{"compound": "Nb2Au12ZnNi", "space_group": "I4/mmm", "method": "optB88-vdW", "remark": "doubtful: it includes the strain energy of another functional's geometry", "energy of formation [eV/atom]": 0.10}
{"compound": "TiSTe", "space_group": "P2/m", "system": "nanosheet, 1 layer", "method": "HSE06+D3(BJ)", "remark": "doubtful: it includes the strain energy of another functional's geometry", "energy of formation [eV/atom]": -1.02}